When a substitutional Cl impurity at the O site paired with a substitutional Mg impurity at the Zr site (Cl_O–Mg_Zr) in monoclinic ZrO2 (P2_1/c, #14) (charge 0, spin 1/2, on the O site with 3 Zr at a mean 2.09 Å, about C1 symmetry, nucleus: O with 3 Zr at 2.05 to 2.13 Å, 2.69 Å from the atom with the most spin) is calculated with hybrid DFT (HSE06) (remark: this charge is never the stable one), the isotropic ¹⁷O HFCC is -6.04 MHz, the ¹⁷O dipolar hyperfine coupling T (A∥ = a_iso + 2T) is -5.37 MHz, the e²qQ/h for ¹⁷O is -0.97 MHz, the asymmetry parameter η is 0.69, the spin-up minus spin-down electron count in the atom's Voronoi cell is 0.029 electrons and the integrated s spin density inside the atomic PAW sphere is 0.001 electrons.
We ran DD-PBE0 on HSE06 geometries on F on O's site next to Y on Hf's site in HfSiO4 (I41/amd) (charge -1, spin 1/2, about Cs symmetry, nucleus: O with 1 Si at 1.64 Å and 2 Hf at 2.12 to 2.18 Å, 2.88 Å from the atom with the most spin) (remark: this charge is never the stable one) and found that its isotropic ¹⁷O HFCC is -65.9 MHz, its ¹⁷O dipolar hyperfine coupling T (A∥ = a_iso + 2T) is -7.65 MHz, its e²qQ/h for ¹⁷O is -2.70 MHz and its spin-up minus spin-down electron count in the atom's Voronoi cell is 0.068 electrons.
We ran DD-PBE0 on HSE06 geometries on a substitutional Os impurity at the Ti site (Os_Ti) in rutile TiO2 (P4_2/mnm, #136) (charge +2, spin 1, about C2h symmetry, nucleus: O with 1 Os at 1.87 Å and 2 Ti at 2.09 to 2.10 Å, 1.87 Å from the atom with the most spin, mean of 2 alike) and found that its isotropic ¹⁷O HFCC is -0.90 MHz, its ¹⁷O dipolar hyperfine coupling T (A∥ = a_iso + 2T) is -7.97 MHz, its e²qQ/h for ¹⁷O is -1.55 MHz and its spin-up minus spin-down electron count in the atom's Voronoi cell is 0.085 electrons.
We ran r2SCAN on HSE06 geometries on a substitutional La impurity at the Hf site paired with a substitutional Ta impurity at the Hf site (La_Hf–Ta_Hf) in ordered Hf0.5Zr0.5O2 (Pc, #7) (polar orthorhombic phase, Hf and Zr in alternate (001) planes, charge +1, spin 1/2, about C1 symmetry, nucleus: O with 1 O at 2.08 Å, 1 Hf at 2.10 Å, 1 Zr at 2.10 Å and 1 La at 2.32 Å, with the most spin) (remark: a lower, rearranged state exists; in a test radical the isotropic part was over 25% off the all-electron value) and found that its isotropic ¹⁷O HFCC is -81.9 MHz and its ¹⁷O dipolar hyperfine coupling T (A∥ = a_iso + 2T) is -80.4 MHz.
We ran hybrid DFT (HSE06) on a substitutional Al impurity at the Y site paired with a substitutional Zr impurity at the Y site (Al_Y–Zr_Y) in cubic Y2O3 (Ia-3, #206) (charge 0, spin 1/2, on the Y site with 6 O at a mean 2.28 Å and the Y site with 6 O at a mean 2.28 Å, about C1 symmetry, nucleus: O with 1 Al at 1.83 Å and 3 Y at 2.40 to 2.46 Å, 2.42 Å from the atom with the most spin) and found that its isotropic ¹⁷O HFCC is -21.2 MHz, its ¹⁷O dipolar hyperfine coupling T (A∥ = a_iso + 2T) is -1.87 MHz, its e²qQ/h for ¹⁷O is -2.32 MHz, its asymmetry parameter η is 0.35, its spin-up minus spin-down electron count in the atom's Voronoi cell is 0.047 electrons and its integrated s spin density inside the atomic PAW sphere is 0.002 electrons.
When a substitutional C impurity at the O site paired with a substitutional Y impurity at the Hf site (C_O–Y_Hf) in ferroelectric orthorhombic HfO2 (charge 0, spin 1/2, on the O site with 4 Hf at a mean 2.18 Å, about C1 symmetry, nucleus: O with 2 Hf at 1.99 to 2.11 Å and 1 Y at 2.26 Å, 2.62 Å from the atom with the most spin) is calculated with r2SCAN on HSE06 geometries (remark: the electron may be partly the host's own; in a test radical the isotropic part was over 25% off the all-electron value), the isotropic ¹⁷O HFCC is -20.7 MHz and the ¹⁷O dipolar hyperfine coupling T (A∥ = a_iso + 2T) is -5.81 MHz.
We ran hybrid DFT (HSE06) on a substitutional Ni impurity at the La site (Ni_La) in A-La2O3 (charge +1, spin 2, about Cs symmetry, nucleus: O with 1 Ni at 1.93 Å and 3 La at 2.35 Å, 1.93 Å from the atom with the most spin) (remark: a lower, rearranged state exists) and found that its isotropic ¹⁷O HFCC is -13.2 MHz, its ¹⁷O dipolar hyperfine coupling T (A∥ = a_iso + 2T) is -6.23 MHz, its e²qQ/h for ¹⁷O is -4.10 MHz, its asymmetry parameter η is 0.00, its spin-up minus spin-down electron count in the atom's Voronoi cell is 0.167 electrons and its integrated s spin density inside the atomic PAW sphere is 0.007 electrons.
When a substitutional Be impurity at the Ga site paired with a vacant Ga site (Be_Ga–Va_Ga) in β-Ga2O3 (C2/m, #12) (charge -1, spin 1/2, on the Ga site with 4 O at a mean 1.84 Å and the Ga site with 6 O at a mean 2.00 Å, about C1 symmetry, nucleus: O with 1 O at 1.30 Å and 1 Ga at 1.97 Å, 1.3 Å from the atom with the most spin) is calculated with DD-PBE0 on HSE06 geometries (remark: this charge is never the stable one; the ground state is unsure), the isotropic ¹⁷O HFCC is -45.4 MHz, the ¹⁷O dipolar hyperfine coupling T (A∥ = a_iso + 2T) is -78.8 MHz, the e²qQ/h for ¹⁷O is -13.6 MHz and the spin-up minus spin-down electron count in the atom's Voronoi cell is 0.443 electrons.
We ran PBEsol on HSE06 geometries on Ta at an interstitial site (Ta_i) in corundum (Al2O3) (charge 0, spin 1/2, about C1 symmetry, nucleus: O with 3 Al at 1.83 to 1.93 Å and 1 Ta at 2.16 Å, 2.16 Å from the atom with the most spin) and found that its isotropic ¹⁷O HFCC is 0.06 MHz, its ¹⁷O dipolar hyperfine coupling T (A∥ = a_iso + 2T) is -4.75 MHz, its e²qQ/h for ¹⁷O is -1.72 MHz and its spin-up minus spin-down electron count in the atom's Voronoi cell is 0.053 electrons.
When a substitutional As impurity at the Ge site paired with a substitutional N impurity at the O site (As_Ge–N_O) in rutile GeO2 (P4_2/mnm, #136) (charge +1, spin 1/2, about Cs symmetry, nucleus: O with 1 As at 1.85 Å and 2 Ge at 1.94 Å, 2.43 Å from the atom with the most spin) is calculated with DD-PBE0 on HSE06 geometries, the isotropic ¹⁷O HFCC is 4.97 MHz, the ¹⁷O dipolar hyperfine coupling T (A∥ = a_iso + 2T) is -1.50 MHz, the e²qQ/h for ¹⁷O is 8.49 MHz and the spin-up minus spin-down electron count in the atom's Voronoi cell is 0.000 electrons.
When a substitutional Tc impurity at the Ti site (Tc_Ti) in tetragonal SrTiO3 (charge +1, spin 1, about C1 symmetry, nucleus: O with 1 Tc at 1.89 Å, 1 Ti at 2.09 Å and 2 Sr at 2.70 to 2.72 Å, 1.89 Å from the atom with the most spin, mean of 2 alike) is calculated with r2SCAN on HSE06 geometries (remark: some of the distortion may be the host's own; in a test radical the isotropic part was over 25% off the all-electron value), the isotropic ¹⁷O HFCC is -3.86 MHz and the ¹⁷O dipolar hyperfine coupling T (A∥ = a_iso + 2T) is -7.48 MHz.
We ran PBEsol on HSE06 geometries on a substitutional Tc impurity at the Si site (Tc_Si) in quartz (SiO2) (P3_221, #154) (charge +1, spin 1, about C2 symmetry, nucleus: O with 2 Si at 1.60 to 1.62 Å, 4.1 Å from the atom with the most spin, mean of 2 alike) and found that its isotropic ¹⁷O HFCC is -1.10 MHz, its ¹⁷O dipolar hyperfine coupling T (A∥ = a_iso + 2T) is -0.39 MHz, its e²qQ/h for ¹⁷O is -4.96 MHz and its spin-up minus spin-down electron count in the atom's Voronoi cell is 0.004 electrons.
When a substitutional N impurity at the O site paired with H at an interstitial site (N_O–H_i) in MgO (charge -1, spin 1/2, about Cs symmetry, nucleus: O with 1 H at 1.91 Å and 6 Mg at 2.02 to 2.26 Å, 1.91 Å from the atom with the most spin, mean of 2 alike) is calculated with PBEsol on HSE06 geometries (remark: this charge is never the stable one), the isotropic ¹⁷O HFCC is -86.9 MHz, the ¹⁷O dipolar hyperfine coupling T (A∥ = a_iso + 2T) is -19.9 MHz and the spin-up minus spin-down electron count in the atom's Voronoi cell is 0.125 electrons.
When N on O's site next to a vacancy of In in bixbyite In2O3 (Ia-3) (charge 0, spin 1, on the In site with 6 O at a mean 2.19 Å, about C1 symmetry, nucleus: O with 1 N at 1.24 Å, 1.24 Å from the atom with the most spin) is calculated with PBEsol on HSE06 geometries, the isotropic ¹⁷O HFCC is -12.4 MHz, the ¹⁷O dipolar hyperfine coupling T (A∥ = a_iso + 2T) is 24.7 MHz, the e²qQ/h for ¹⁷O is -6.81 MHz and the spin-up minus spin-down electron count in the atom's Voronoi cell is 0.581 electrons.
When H at an interstitial site (H_i) in ZrSiO4 (I4_1/amd, #141) (charge 0, spin 1/2, about C1 symmetry, nucleus: O with 1 Si at 1.61 Å and 2 Zr at 2.16 to 2.19 Å, 2.16 Å from the atom with the most spin) is calculated with hybrid DFT (HSE06) (remark: this charge is never the stable one), the isotropic ¹⁷O HFCC is 5.62 MHz, the ¹⁷O dipolar hyperfine coupling T (A∥ = a_iso + 2T) is -2.28 MHz, the spin-up minus spin-down electron count in the atom's Voronoi cell is 0.043 electrons, the integrated s spin density inside the atomic PAW sphere is -0.001 electrons and the local p-channel spin population (PAW-sphere projection) is 0.003 electrons.
We ran PBEsol on HSE06 geometries on a substitutional Os impurity at the Sn site (Os_Sn) in rutile SnO2 (P4_2/mnm, #136) (charge +3, spin 1/2, about D2h symmetry, nucleus: O with 3 Sn at 2.05 to 2.08 Å, 3.61 Å from the atom with the most spin, mean of 4 alike) and found that its isotropic ¹⁷O HFCC is -0.84 MHz, its ¹⁷O dipolar hyperfine coupling T (A∥ = a_iso + 2T) is -1.18 MHz, its e²qQ/h for ¹⁷O is 6.54 MHz and its spin-up minus spin-down electron count in the atom's Voronoi cell is 0.006 electrons.
When a substitutional Rh impurity at the Ga site (Rh_Ga) in InGaZnO4 (P2/m, #10) (Ga and Zn ordered in rows, charge 0, spin 1, about Cs symmetry, nucleus: O with 1 Rh at 2.01 Å and 3 In at 2.21 to 2.24 Å, 2.01 Å from the atom with the most spin) is calculated with PBEsol on HSE06 geometries, the isotropic ¹⁷O HFCC is -1.02 MHz, the ¹⁷O dipolar hyperfine coupling T (A∥ = a_iso + 2T) is 1.40 MHz, the e²qQ/h for ¹⁷O is -3.19 MHz and the spin-up minus spin-down electron count in the atom's Voronoi cell is 0.019 electrons.